Computed values

DFT (PBEsol) gives the (10-10) surface of ScPdP (P-62m) (5.7 Å film) an E$_{vac}$ − E$_{F}$ of 3.33 eV.